crystal & system & method & result \\
\hline
[Ge(OH)6]²⁻ dianion in the aqueous phase & octahedral, S = 0 & ωB97M-V/SMD//B3LYP-D4 with no outer waters & orbital energy of the HOMO -9.726 eV; LUMO eigenvalue (state may have diffuse character) 0.835 eV; solvation energy ΔE_solv in implicit solvent -951.3 kJ/mol; magnitude of the dipole moment with the center of mass as origin 0.03 D \\
aqueous species Ba(NO3)(H2O)8⁺ & distorted capped square antiprismatic, singlet, ligand bound by 1 O; ligand, in any protonation state: nitrate & ωB97M-V/SMD//B3LYP-D4 with no outer waters & orbital energy of the HOMO -10.259 eV; LUMO eigenvalue (state may have diffuse character) 0.288 eV; solvation energy ΔE_solv in implicit solvent -381.7 kJ/mol; magnitude of the dipole moment with the center of mass as origin 19.30 D \\
[SiF2(OH)3]⁻ in aqueous solution & singlet, trigonal-bipyramidal structure & ωB97M-V/SMD//B3LYP-D4 with no outer waters & orbital energy of the HOMO -10.849 eV; LUMO eigenvalue (state may have diffuse character) 0.795 eV; solvation energy ΔE_solv in implicit solvent -275.7 kJ/mol; magnitude of the dipole moment with the center of mass as origin 5.21 D \\
aqueous [AsO(OH)3] complex & singlet, tetrahedral structure & ωB97M-V/SMD//B3LYP-D4 with no outer waters & orbital energy of the HOMO -11.363 eV; LUMO eigenvalue (state may have diffuse character) 0.461 eV; solvation energy ΔE_solv in implicit solvent -147.3 kJ/mol; dipole magnitude 10.90 D \\